Calculated properties

[r2SCAN meta-GGA] rock-salt hafnium carbide (#225), Li_Hf center, sublattice concentration 1/16: energy of substitution = 6.16 eV
[r2SCAN meta-GGA] Ba2GaBi5 (I4mm), In substituting for Ga, 1 in 4: energy of substitution = -0.49 eV
[MACE-MPA-0 (machine-learned potential)] Ti₆Ir₇Al₁₆ (#225), Na_Ti center, sublattice concentration 1/6: energy of substitution = 1.81 eV
[SCAN+rVV10] MgMn₅O₈ (#119), Fe_Mn center (site 1 of 2), sublattice concentration 1/10 (remark: not the ground state): energy of substitution = 1.34 eV